Within LDA+SOC, AuBa4Ga (P4/mmm) (remark: doubtful) is found to have a density of states within about 0.2 eV of the Fermi level of 1.080 states/eV per atom.
Within optB86b-vdW, AlCdSbTe (R3m) is found to have a volume of 32.2 Å³/atom.
ordered Zr0.5Ti0.5SiO4 (C222) was studied in r2SCAN meta-GGA, where its lowest optical phonon at the zone centre (negative if imaginary) equals 122.7 cm⁻¹, its mean lattice thermal conductivity at 300 K equals 5.509 W/(m K) and its mean lattice thermal conductivity at 300 K with a single isotope of each element equals 5.523 W/(m K).
NiPtAl2 (Fm-3m) (on the lattice of NiCuAl2) was studied in DFT-LDA, where its net magnetic moment equals 0.00 μB/atom.
Within HSE06 hybrid DFT, MgPb2Se4Sn (C2/m) (at 1 GPa) is found to have a volume of 26.2 Å³/atom.
Within r2SCAN meta-GGA, ordered Mg0.5Zn0.5O (P4/nmm) (-1% isotropic strain within the (001) plane) is found to have a strain normal to the (001) plane of 0.934 %.
Within HSE06 hybrid DFT, BaMgOS (P6_3mc) (remark: without LO-TO splitting) is found to have a highest zone-center phonon frequency of 651 cm-1.
Within DFT (PBEsol), AuIn2Ir (Pmmm) is found to have a bulk modulus of 141 GPa.